DFT results

Q: What does HSE06 on r2SCAN geometries give for an O atom (bonded to 2 In and 2 Zn; 2.12 Å from the defect) at an O vacancy holding one H (charge -1; as H on metal; the missing O was bonded to 3 In and 1 Zn; nearest metals In at 1.6 Å, In at 2.0 Å, Zn at 2.3 Å, In at 2.7 Å and In at 3.6 Å) in amorphous In-Zn oxide (In:Zn = 1:3) (remark: such values missed their lab check; a learned potential made the glass; it may ionize in a larger cell; metals trap two of the electrons, and in HSE06 such forms are almost never as stable as charge +1; the sign means little, as η is near 1)?
A: The quadrupole coupling C_Q of ¹⁷O is -2.45 MHz.

Task: estimate the RPBE on rescaled r2SCAN geometries result for one fluorine atom introduced into the amorphous Al60Ti40 structure (energetically most favourable site in one cell, with titanium neighbours 2.05, 2.05, 2.11 and 2.14 Å away, ZPVE omitted) (remark: not checked against measurements; a learned potential made the glass).
Answer: solution energy at the most stable site (per atom, from F2 gas) -3.05 eV

Task: estimate the harmonic transition-state theory on RPBE//rev-vdW-DF2 result for HCOOH* → CHOH* + O* on Ru(0001) with 0.6 p-cymene molecules per nm² preadsorbed (1.59 nm² cell, cymene: p-cymene) (remark: any barrier to entering the layer is left out).
Answer: log10 of the reaction probability per collision from the gas (300 °C, if the layer doesn't block it) -10.9

Q: What does r2SCAN on r2SCAN+rVV10 geometries give for an N atom (bonded to 2 H and C, and to Si of the surface) of intact adsorbed aniline on p(2×2) asymmetric-dimer phase of clean Si0.5Ge0.5(100) (adsorption density 0.82 nm⁻²) (remark: one random arrangement of the alloy)?
A: The Bader charge of N (ground state) is -1.41 e, the Bader charge of N (with the core hole, counting its charge) is -1.37 e and the adsorbate's gain of Bader electrons with the core hole (which overstates the charge transfer) is 0.23.

Task: estimate the DFT-r2SCAN result for a Ga atom (with a share of the trapped electrons; neighbours O at 1.90, 1.91 and 1.92 Å; nearest metal In at 2.63 Å; 1.53 Å from the defect) at an O vacancy with one H 2.8 Å away (charge -1; as H on metal; the missing O was bonded to 1 In, 1 Ga and 2 Zn; the metals nearest to the vacant site are Ga at 1.5 Å, In at 1.8 Å, Zn at 2.7 Å, Zn at 2.9 Å and Zn at 3.0 Å) in non-crystalline In–Ga–Zn oxide with [In]:[Ga]:[Zn] = 3:1:2 (remark: a learned potential made the glass; it may ionize in a larger cell; metals trap two of the electrons, and in HSE06 such forms are almost never as stable as charge +1).
Answer: gain of s electrons in the atom's sphere (relative to the same atom without the defect) 0.13

Q: What does LAK ΔSCF on r2SCAN geometries give for a Ga atom (neighbours O at 1.84, 1.85 and 1.86 Å; H at 1.58 Å; nearest metal Ga at 3.00 Å; 1.58 Å from the defect) at interstitial H (charge -1; as H on metal; nearest metals Ga at 1.6 Å, Zn at 1.9 Å, Ga at 3.0 Å, Ga at 3.2 Å and Ga at 3.2 Å) in amorphous Ga-Zn-O with Ga:Zn = 5:1 (remark: not checked against measurements; a learned potential made the glass; usually not the lowest form at this charge; without the cell's charged background, about 0.2 eV higher per unit of positive charge)?
A: The core-level Ga 2p binding-energy shift (relative to its element's mean in the defect-free film) is 0.29 eV.

Q: What does r2SCAN ΔSCF on HSE06 geometries give for an added In atom (bonded to 5 O at 2.00 to 2.30 Å; 0.6 Å into the amorphous HfO2 from the interface) at In on Hf's site (charge -1; 0.6 Å into the amorphous HfO2 from the interface) in a stack of amorphous InGaZn4O7 capped with amorphous HfO2 (remark: atoms' shifts narrowly missed their lab check; one small model of the interface; includes this model's interface dipole)?
A: The core-level In 3d binding-energy shift (relative to the mean line inside the amorphous InGaZn4O7 without the defect) is -0.74 eV.

Q: What does DFT-HSE06 give for Mg_i in ordered In0.25Al0.75As (P-43m, No. 215) (ordered structure, atoms exchanged with the bulk elements) (remark: a lower state may be missing; the guest may have taken a host atom's site; not checked against measurements)?
A: The formation energy with Fermi level at valence band top (charge 0) is 2.37 eV.

Task: estimate the LAK on r2SCAN geometries result for an O atom (bonded to 2 In and 2 Zn; 2.87 Å from the defect) at an O vacancy (charge +2; the missing O was bonded to 1 In and 2 Ga; nearest metals In at 2.2 Å, Ga at 2.4 Å, Ga at 2.8 Å, Ga at 2.9 Å and Zn at 3.0 Å) in amorphous In-Ga-Zn oxide (In:Ga:Zn = 1:3:2) (remark: such values missed their lab check; a learned potential made the glass).
Answer: quadrupole coupling C_Q of ¹⁷O -1.71 MHz

Q: What does r2SCAN-D4/SMD//B3LYP-D4 give for the aqueous cleavage of the Hf-O bond of Hf(OH)3-OHf(OH)3 (a cluster model of HfO2) by H3PO4 (4 further explicit waters, etchant at 1 mol/L, a path on which the metal first binds the new group) (remark: this method missed its lab check; includes the metal's uptake of water; the metal may hold too few waters; forms with a further bridge, which can be much lower, were left out)?
A: The Gibbs energy of the reactant complex relative to the separated reactants (25 °C) is -144.6 kJ/mol, the Gibbs energy of the first transition state relative to the separated reactants (Hf-O forms, 25 °C) is -100.7 kJ/mol, the Gibbs energy of the first intermediate relative to the separated reactants (with the bond whole and a new group other than water on the metal, 25 °C) is -157.5 kJ/mol, the Gibbs energy of the second intermediate relative to the separated reactants (with the bond whole and a new group other than water on the metal, 25 °C) is -117.8 kJ/mol, the Gibbs energy of the third transition state relative to the separated reactants (Hf-O breaks, 25 °C) is -109.5 kJ/mol and the Gibbs energy of the product complex relative to the separated reactants (25 °C) is -138.6 kJ/mol.

Task: estimate the ωB97M-V/SMD//B3LYP-D4 result for the aqueous Ge–Si oxidation reaction between H2O2 and the GeH2(SiH3)–SiH3 molecular cluster model of SiGe (extra explicit H2O: 2, etchant: 1 mol/L, reaction type: multistep oxidation) (remark: this method missed its lab check; ωB97M-V's barriers for Ge and SiGe are far above those from measured etch rates).
Answer: gas-phase electronic part of the Gibbs energy barrier at 25 °C 133.1 kJ/mol, continuum solvation part of the Gibbs energy barrier at 25 °C -42.6 kJ/mol, zero-point part of the Gibbs energy barrier at 25 °C -1.5 kJ/mol, thermal enthalpy part of the Gibbs energy barrier at 25 °C -2.0 kJ/mol and entropic (-TΔS) part of the Gibbs energy barrier at 25 °C 52.9 kJ/mol

Task: estimate the DFT-r2SCAN result for the Si_Sb-V_Sb complex in GaSb (gallium antimonide) (charge +2, Cs symmetry, local vibrational mode: the 2nd highest of 3).
Answer: share of the mode's kinetic energy (on the defect's Si) 0.80, share of the mode's kinetic energy (on a Ga 2.42 Å from the defect's Si, the higher in share of 2 such) 0.10, share of the mode's kinetic energy (on a Ga 2.42 Å from the defect's Si, the lower in share of 2 such) 0.10 and angle of the motion from a ⟨110⟩ direction (for the defect's Si) 0 degrees